orthorhombic Cu1 K1 S1 (Pnma, #62) (gap: HSE06, wavelength: 589, thickness: 500) was studied in r2SCAN+rVV10 with independent particles and HSE06's gap, at 589 nm, where its n at 589 nm (for ħω < direct E_g) equals 2.07 and its refractive-index anisotropy Δn at 589 nm (when below the direct energy gap) equals 0.490.
Within r2SCAN with independent particles and HSE06's gap, at 589 nm, Mn3WO6 (R-3) (gap: HSE06, wavelength: 589, thickness: 500) is found to have a n at 589 nm (for ħω < direct E_g) of 2.56 and a refractive-index anisotropy Δn at 589 nm (when below the direct energy gap) of 0.033.